Computed values

Q: What does r2SCAN give for TiPd12Au3 in P4/mmm?
A: The mean atomic volume is 15.3 Å³ per atom.

Task: estimate the r2SCAN result for CaNiRhAs2 in P4/nmm.
Answer: average volume of calcium atoms by Bader partitioning 12.9 Å³, average volume of nickel atoms by Bader partitioning 13.7 Å³, average volume of rhodium atoms by Bader partitioning 18.6 Å³ and average volume of arsenic atoms by Bader partitioning 19.4 Å³